DFT results

## Ni2O(SO4)2·9H2O (space group P1)
r²SCAN+rVV10 results
cell volume per atom: 8 A^3/atom

## Be19N10O2Si (space group P63/mmc)
SCAN results
cell volume per atom: 7 A^3/atom